First-principles data

Compound, Space group, Case, Functional, Remark, Result, observed
Cu, Fm-3m, -, DFT-PBEsol, -, cell length a 3.564 angstrom, "a = 3.61 Å (fcc, 298 K)"
heterostructure of SiO2 on 4H-SiC with (11-20) substrate orientation, -, O atom (bonded to 2 Si at 1.62 to 1.64 Å with an angle of 132°; 4.3 Å from the defect's centre; 5.4 Å into the amorphous SiO2 from the interface) at an O vacancy (charge +2; 4.0 Å into the amorphous SiO2 from the interface) in a stack, hybrid DFT (HSE06), one small model of the interface, ground-state intrinsic atomic orbital (IAO) charge on the oxygen atom -0.92 e, -